Calculated properties

Task: estimate the r2SCAN+rVV10 result for P63/mmc Ti2AlN(0001) on Im-3m Mo(111).
Answer: work of separation 4.38 J/m², shortest film–substrate distance 2.42 Å and work function of the film minus that of the substrate 0.88 eV

Q: What does r2SCAN+rVV10 give for Zr$_{3}$GeO$_{8}$(001) (I$\bar{4}$2m)/TiC(100) (Fm$\bar{3}$m) (remark: this method missed its lab check)?
A: The out-of-plane static ε$_{r}$ of the film is 15.7.

Task: estimate the r2SCAN with HSE06 band edges result for AuZn in contact with GaAs(001) (remark: this method failed its lab check).
Answer: n-type Schottky barrier 1.00 eV and p-type Schottky barrier 0.23 eV
As measured, AuZn on GaAs has a Schottky barrier for holes of 0.4 eV (p-type, as-deposited contact, beta-AuZn phase).

Q: What does r2SCAN+rVV10 with HSE06 band edges give for LaVO$_{4}$(011) (P2$_{1}$/c) covered by WC(10$\bar{1}$0) (P$\bar{6}$m2) (remark: this method failed a lab check: a barrier's change between two metals on one substrate)?
A: The n-type Schottky barrier is 1.51 eV and the p-type Schottky barrier is 3.60 eV.

Task: estimate the r2SCAN+rVV10 with HSE06 band edges result for F-43m BeTe(110) on F-43m GaAs(110) (remark: this method missed its lab check).
Answer: ΔE$_{c}$ (film relative to the substrate) 0.72 eV

Q: What does r2SCAN+rVV10 with HSE06 band edges give for CuI(100) (F$\bar{4}$3m) with an InP(100) (F$\bar{4}$3m) overlayer, fit 2 (remark: not checked against measurements)?
A: The ΔE$_{v}$ (film relative to the substrate) is -0.68 eV and the ΔE$_{c}$ (film relative to the substrate) is -1.85 eV.

Task: estimate the r2SCAN+rVV10 result for HfH$_{2}$(101) (I4/mmm)/AlSb(110) (F$\bar{4}$3m).
Answer: shortest film–substrate distance 2.19 Å and interface dipole potential -0.64 eV

Task: estimate the r2SCAN with HSE06 band edges result for Ag in contact with InGaP$_{2}$(001) (remark: this method failed a lab check: a barrier's change between two contacts on one III–V crystal; this method failed a lab check: a barrier's change between two nitrides or other such compounds on Si or Ge).
Answer: n-type Schottky barrier 1.00 eV and p-type Schottky barrier 0.74 eV

Task: estimate the r2SCAN result for an a-Dy$_{0.6}$Ba$_{0.4}$O$_{1.3}$/4H-SiC gate stack (remark: a learned potential made the glass).
Answer: dielectric layer mass density 6.763 g/cm3 and insulator ε$_{∞}$ 3.646

Task: estimate the r2SCAN result for Y$_{5}$Si$_{3}$ in contact with InAs(001).
Answer: γ$_{int}$ -0.94 J/m²

Task: estimate the r2SCAN result for In in place of Ge or Si at the interface of Si0.5Ge0.5 on Si(110) (1.19×10¹⁴ per cm²) (remark: the alloy is an ordered stand-in).
Answer: energy with respect to the main interfacial site when replacing Si in the silicon interior 0.21 eV, energy on the substitutional site in the fifth atomic layer of Si relative to the main interface site 0.21 eV, E(Si site, 3rd atomic layer of Si) − E(main interface site) 0.18 eV, energy of the substitutional solute in the first atomic layer on the Si side, relative to the primary interface site 0.10 eV, total energy with the impurity replacing Ge in the first atomic layer of Si$_{0.5}$Ge$_{0.5}$ minus that with it at the main interface site 0.04 eV and total energy with the impurity replacing Si in the first atomic layer of Si$_{0.5}$Ge$_{0.5}$ minus that with it at the main interface site 0.06 eV

Q: What does r2SCAN give for CaSi in contact with Si(001), with Ti segregated at the interface?
A: The γ$_{int}$ is 0.45 J/m².

Task: estimate the r2SCAN result for Sc$_{3}$CoC$_{4}$ in contact with 6H-SiC(0001).
Answer: γ$_{int}$ 1.44 J/m²

Q: What does r2SCAN give for TaSi$_{2}$ in contact with Si(001), with Ir segregated at the interface?
A: The γ$_{int}$ is 1.17 J/m².

Task: estimate the r2SCAN+rVV10 result for Sr$_{3}$V$_{2}$O$_{8}$(0001) (R$\bar{3}$m)/Ga$_{2}$O$_{3}$(01$\bar{1}$2) (R$\bar{3}$c).
Answer: work of separation 1.21 J/m², shortest film–substrate distance 1.95 Å and interface dipole potential -3.11 eV

Q: What does a dielectric-dependent hybrid + spin-orbit coupling give for the junction between PbTi$_{0.5}$Zr$_{0.5}$O$_{3}$ and KTaO$_{3}$ (substrate: KTaO$_{3}$(001)) (remark: this method failed a lab check: barrier for electrons)?
A: The ΔE$_{c}$ (second layer relative to the first layer) is -0.414 eV.